β-Si3N4(0001) (NH2: 6.0 nm⁻², NH: 6.0 nm⁻²), cell's unreacted N-H bonds (23, held in place) around the step N-H* + SiMe3Cl → N-SiMe3* + HCl, in-plane cell area of 1.5 nm² / PBEsol Born charges (remark: not checked against measurements; rough, from few k-points) / sum of the infrared intensities of their stretching vibrations before the step, for light polarized along the surface normal: 249 km/mol